transition-state theory on HSE06-D3(BJ)//r²SCAN+rVV10 gives the reaction Ru(tmm)(CO)3 → Ru(tmm)(CO)2* + CO (Ru(tmm)(CO)3 = tricarbonyl(trimethylenemethane)ruthenium) at a full inhibitor layer of trimethoxy(phenyl)silane (bound by SiPh(OMe)3 + H* → SiC8H11O2* + CH4O; 2.1 per nm²), less one molecule per cell, on non-crystalline SiO<sub>2</sub> with 4.1 surface OH groups per square nanometer (1.45 nm² periodic slab, gas held at 10 Pa) (remark: not checked against measurements; an unconfirmed saddle; one patch of a glass that a learned potential made; the reference layer relaxed to a lower form; the slab has a lower form; with estimated vibrations) a log10 k<sub>fwd</sub> (k<sub>fwd</sub> in s⁻¹, adsorbed reactant) at 250 °C of -4.9.
rev-vdW-DF2//r²SCAN+rVV10 gives the removal of one surface atom as H2O(g) on initially bare rutile SnO2(110), after adsorbing 3.1 HCl per nm² (1.29 nm² cell) (remark: not checked against measurements; an upper bound; sensitive to the slab's thickness) an energy of removal at the most favourable site found, using surface ligands where any are needed of 3.24 eV.
optB88-vdW//rev-vdW-DF2 predicts that CNH<sub>2</sub>* → NH<sub>2</sub>* + C* on C-precovered Rh(111) (4.0 C/nm²) (supercell area of 1.01 nm²) (remark: not checked against measurements) has a ΔE<sub>r</sub> (each adsorbed species calculated separately) of 0.92 eV.
r²SCAN+rVV10 predicts that wurtzite ZnO with Ca on 25% of the cation sites ((0001) film at -1% biaxial strain, one quasi-random Zn36Ca12O48 cell) has a Bader charge of Zn (average) of 1.27 e, a Bader charge of Ca (average) of 1.53 e and a Bader charge of O (average) of -1.33 e.
r²SCAN-D4//ωB97X-D3(BJ) gives the gas-phase ion-pair formation e⁻ + AlH3(NMe3) → AlH3⁻ + NMe3⁺ + e⁻ (remark: not checked against measurements) a 0 K thermochemical threshold energy of 8.30 eV.
harmonic transition-state theory on r²SCAN+rVV10//rev-vdW-DF2 predicts that the fragmentation of adsorbed Ru(CO)<sub>5</sub> into Ru(CO)<sub>4</sub> and CO adspecies on Al-terminated RuAl(100) (remark: the same calculation in rev-vdW-DF2 missed its lab check on barriers) has a log10 of the forward rate constant in s⁻¹ at 200 °C of 9.4, a log10 of the forward rate constant in s⁻¹ at 300 °C of 10.4, a log10 of the forward rate constant in s⁻¹ at 400 °C of 11.1, a log10 of the reverse rate constant in s⁻¹ at 300 °C, per site at unit coverages of 6.6 and a log10 of the fraction of gas-phase collisions with the surface that lead to reaction at 300 °C of 0.0.
ωB97M-V//r²SCAN+rVV10 gives the reaction O-H* + O-Zr(NMe2)3* → (O)2Zr(NMe2)2* + HNMe2 (later ligand exchange; following O-H* + Zr(NMe2)4 → O-Zr(NMe2)3* + HNMe2; the grafted Zr is bonded to one O and two OH of the surface) on hydroxylated α-Al<sub>2</sub>O<sub>3</sub>(0001) surface (15.3 bridging OH nm⁻²) (1.37 nm² supercell) (remark: r2SCAN+rVV10 missed its lab check on barriers) an E<sub>act</sub> of 0.18 eV, a backward barrier from the adsorbed products of 0.31 eV and an overall energy barrier including desorption (largest rise from any state to a later one) of 0.87 eV.
HSE gives substitutional N on the O site in the TiN(001)/m-HfO<sub>2</sub>(010)/TiN(001) MIM stack, O-rich by 7.5 per nm² (in monoclinic HfO<sub>2</sub>, 10.0 Å from the outermost electrode layer at interface 1, site with 3 Hf nearest neighbours, areal density 9.4×10¹³ cm⁻²) (remark: one site in one model) a charge state at the electrode Fermi level of -1 e, a ΔN<sub>Bader</sub> of the electrode due to the defect (positive for electrons gained) of -0.38, a nearest-neighbor distance of the N atom, to Hf of 1.98 angstrom and a q<sub>B</sub>(N), the net Bader charge of -1.70 e.